HSE06 predicts that ordered TaZrGe0.5Si0.5 [P4mm, No. 99] (remark: without LO-TO splitting) has a maximum zone-center phonon frequency (no LO-TO splitting) of 394 1/cm.

HSE06 predicts that Au2 In1 Ni1 [P4/mmm, No. 123] has an average volume per atom of 17 A^3/atom.

Stillinger-Weber (force field) predicts that ordered ZnSe0.8Te0.2 [I-4m2, No. 119] (-2% biaxial strain in the (100) plane) has an energy relative to the unstrained structure of 7.778 meV atom⁻¹ and an average in-plane stress (σxx + σyy)/2 (tensile > 0) of -2.637 GPa.

PBEsol predicts that Nb6C2O3N [Cm] has a polycrystalline longitudinal sound velocity of 7.595 km/s, a transverse sound velocity vt of the polycrystalline aggregate of 4.141 km/s and a Debye temperature from elastic constants of 608.5 K.

r2SCAN gives Au1 Ca4 Cu3 Ga2 [Cm, No. 8] (+2% biaxial strain in the (001) plane) an average volume per atom of 22 A^3/atom.

r2SCAN predicts that ordered Cs0.5Rb0.5CdP [P4mm, No. 99] has an average volume per atom of 29 A^3/atom.

PET-OMAD-S (machine-learned potential) predicts that Ca1 In2 Mg1 [Fm-3m, No. 225] has a polycrystalline longitudinal sound velocity of 3.398 km/s, a transverse sound velocity vt of the polycrystalline aggregate of 1.681 km/s and a Debye temperature from elastic constants of 194.0 K.

PBEsol predicts that ordered Cd0.6Zn0.4Se0.4Te0.6 [Imm2, No. 44] has an average volume per atom of 29 A^3/atom.